[r2SCAN+D3(BJ)] C6H12N2S4 (P-1): lowest q = 0 optical phonon frequency ν_opt (minus sign if imaginary) = 69.08 1/cm
[HSE06] TiIr2 (Fd-3m): lowest q = 0 optical phonon frequency ν_opt (minus sign if imaginary) = -122.8 1/cm
[PBEsol] Re5Al (Cmmm): lowest q = 0 optical phonon frequency ν_opt (minus sign if imaginary) = 66.35 1/cm
[PBEsol] SrCd3Ga2 (P6/mmm): lowest q = 0 optical phonon frequency ν_opt (minus sign if imaginary) = 38.99 1/cm
[PET-OMAD-S (machine-learned potential)] Bi3SbSe3 (P21/m): lowest q = 0 optical phonon frequency ν_opt (minus sign if imaginary) = 16.53 1/cm
[PBEsol] orthorhombic sodium tantalate (Pnma): lowest q = 0 optical phonon frequency ν_opt (minus sign if imaginary) = 60.61 1/cm, mean electronic dielectric constant ε_∞ = 5.340, directionally averaged long-wavelength refractive index = 2.311
[PET-OMat-S (machine-learned potential)] Li2MgZnN2 (R3m): lowest q = 0 optical phonon frequency ν_opt (minus sign if imaginary) = 193.2 1/cm
[PET-OMAD-S (machine-learned potential)] Cs4HClBr2 (P2/m): lowest q = 0 optical phonon frequency ν_opt (minus sign if imaginary) = 25.02 1/cm
[PBEsol] W5AlN6 (P3m1): lowest q = 0 optical phonon frequency ν_opt (minus sign if imaginary) = 38.12 1/cm
[rVV10] C4H4O2 (P-1), at 1 GPa: lowest q = 0 optical phonon frequency ν_opt (minus sign if imaginary) = 79.84 1/cm
[rVV10] BiCrBr6 (C2): lowest q = 0 optical phonon frequency ν_opt (minus sign if imaginary) = 22.74 1/cm
[r2SCAN+D3(BJ)] CBr2Se4 (Pna21), at 1 GPa: lowest q = 0 optical phonon frequency ν_opt (minus sign if imaginary) = 20.00 1/cm
[EAM (force field)] CoNi3Fe4 (R3m): lowest q = 0 optical phonon frequency ν_opt (minus sign if imaginary) = 42.48 1/cm
[MACE-MPA-0 (machine-learned potential)] AgCu2AlTe4 (I-42m): lowest q = 0 optical phonon frequency ν_opt (minus sign if imaginary) = 46.27 1/cm
[MEAM (force field)] Cr2Fe (Fmmm): lowest q = 0 optical phonon frequency ν_opt (minus sign if imaginary) = 112.3 1/cm
[PET-MAD-S 1.6 (machine-learned potential)] RbKNaAs (P63mc): lowest q = 0 optical phonon frequency ν_opt (minus sign if imaginary) = 47.30 1/cm